Computed values

crystal, symmetry, theory, remark, ΔH_mix relative to VZn8 (I4/mmm) and VPt8 (I4/mmm) [meV/atom]
Pt3Zn5V, Imm2, DFT (r2SCAN), doubtful: the cell and its end members may not have kept one structure, -338.3
VZn3Pt5, Imm2, DFT (PBEsol), doubtful: the cell and its end members may not have kept one structure, -235.0